{"formula": "AgLi₃", "sg": "Fm3̄m", "case": "neutral Ag vacancy, Ag-rich case, periodic cell with 32 atoms", "xc": "vdW-DF-cx", "E_form [eV]": 0.81}
{"formula": "wurtzite GaP", "sg": "P63mc", "case": "neutral Li interstitial, 36-atom cell, Ga-rich", "xc": "revPBE+D3(BJ)", "remark": "doubtful: it includes the strain energy of another functional's geometry", "E_form [eV]": 0.22}
{"formula": "Pt₂NbSi₃", "sg": "Pmc2₁", "case": "neutral Pt vacancy (10-fold site), 24-atom supercell, referenced to the pure elements", "xc": "r²SCAN", "E_form [eV]": 2.57}
{"formula": "CuPt-ordered Ga₂PAs", "case": "neutral Ga-on-P antisite, 28-atom supercell, referenced to the pure elements", "xc": "DFT-LDA", "remark": "doubtful: it includes the strain energy of another functional's geometry", "E_form [eV]": 2.31}
{"formula": "Mo₄Se₃Te₅", "sg": "Cm", "case": "neutral Se vacancy (site 2 of 3), 24-atom supercell, referenced to the pure elements", "xc": "PET-OMAD-S (machine-learned potential)", "remark": "doubtful: it includes the strain energy of another functional's geometry", "E_form [eV]": 3.43}
{"formula": "wurtzite SiC", "case": "neutral C-on-Si antisite, C-rich case, periodic cell with 36 atoms", "xc": "PET-MAD-S 1.6 (machine-learned potential)", "E_form [eV]": 3.08}
{"formula": "ZnGaInO₄", "sg": "R3m", "case": "neutral Ga vacancy, 28-atom supercell, referenced to the pure elements", "xc": "GGA-PBEsol", "E_form [eV]": 8.58}
{"formula": "ZrHfO₄", "sg": "Pc", "case": "neutral Zr vacancy, 24-atom supercell, referenced to the pure elements", "xc": "GGA-PBEsol", "remark": "doubtful: it includes the strain energy of another functional's geometry", "E_form [eV]": 15.99}
{"formula": "Sn₄Cu₈Ag₃Au", "sg": "Cm", "case": "neutral Ag-on-Cu antisite (site 6 of 6), 32-atom supercell, referenced to the pure elements", "xc": "GGA-PBE", "E_form [eV]": 0.13}
{"formula": "ZnCdMgO₃", "sg": "P2₁/m", "case": "neutral O self-interstitial, 24-atom supercell, referenced to the pure elements", "xc": "WC", "remark": "doubtful: it includes the strain energy of another functional's geometry", "E_form [eV]": 1.69}
{"formula": "cubic AlP", "case": "neutral P vacancy, Al-rich case, periodic cell with 54 atoms", "xc": "PBE+D3", "remark": "doubtful: it includes the strain energy of another functional's geometry", "E_form [eV]": 3.03}
{"formula": "InSc₂N₃", "sg": "P3̄m1", "case": "neutral N vacancy (site 4 of 4), 36-atom supercell, referenced to the pure elements", "xc": "DFT-LDA", "remark": "doubtful: it includes the strain energy of another functional's geometry", "E_form [eV]": 1.76}
{"formula": "Mo₄STe₇", "sg": "P3m1", "case": "neutral Te self-interstitial, 36-atom supercell, referenced to the pure elements", "xc": "rev-vdW-DF2", "remark": "doubtful: the cell, or its vacuum, may be too small for this result", "E_form [eV]": 1.80}
{"formula": "NbAlMg₂O₆", "sg": "R3", "case": "neutral Al vacancy, 40-atom supercell, referenced to the pure elements", "xc": "RPBE", "remark": "doubtful: it includes the strain energy of another functional's geometry", "E_form [eV]": 10.86}
{"formula": "In₇As₆Sb", "sg": "I4̄m2", "case": "neutral As-on-In antisite (site 4 of 4), 28-atom supercell, referenced to the pure elements", "xc": "GGA-PBEsol", "E_form [eV]": 1.38}
{"formula": "Ti2Pt2GeSi", "sg": "R3m", "case": "neutral Ge vacancy, 24-atom cell, from the pure elements", "xc": "DFT-LDA", "remark": "doubtful: it includes the strain energy of another functional's geometry", "E_form [eV]": 4.27}
{"formula": "HfZr7N8", "sg": "C2/m", "case": "neutral Zr vacancy (site 3 of 4), 32-atom cell, from the pure elements", "xc": "GGA-PBE", "remark": "doubtful", "E_form [eV]": 2.45}
{"formula": "Ru3Pt", "sg": "Imm2", "case": "neutral Ru-on-Pt antisite, 36-atom cell, Ru-rich", "xc": "rev-vdW-DF2", "remark": "doubtful: it includes the strain energy of another functional's geometry", "E_form [eV]": -0.23}
{"formula": "TaSnTiS₆", "sg": "P3m1", "case": "neutral Ti self-interstitial, 36-atom supercell, referenced to the pure elements", "xc": "GGA-PBEsol", "remark": "doubtful: it includes the strain energy of another functional's geometry", "E_form [eV]": -2.03}
{"formula": "Sc₂Ge₂Te₅", "sg": "P3̄m1", "case": "neutral Te vacancy (next to 3 Sc), 36-atom supercell, referenced to the pure elements", "xc": "DFT-LDA", "remark": "doubtful: it includes the strain energy of another functional's geometry", "E_form [eV]": 3.36}
{"formula": "Ga₄As₃P", "sg": "P4̄3m", "case": "neutral As vacancy, 32-atom supercell, referenced to the pure elements", "xc": "SevenNet-0 (machine-learned potential)", "E_form [eV]": 2.53}
{"formula": "orthorhombic PtSi", "case": "neutral Pt vacancy, Pt-rich case, periodic cell with 32 atoms", "xc": "PET-MAD-S 1.6 (machine-learned potential)", "E_form [eV]": 2.00}
{"formula": "LiCsH₄SO₅", "sg": "Cm", "case": "neutral O vacancy (site 3 of 4), 24-atom supercell, referenced to the pure elements", "xc": "PBE+D3(BJ)", "remark": "doubtful: it includes the strain energy of another functional's geometry", "E_form [eV]": 3.60}
{"formula": "EuGe2-type SrGe₂", "case": "neutral Sr self-interstitial, Ge-rich case, periodic cell with 27 atoms", "xc": "PET-OMAD-S (machine-learned potential)", "E_form [eV]": 4.27}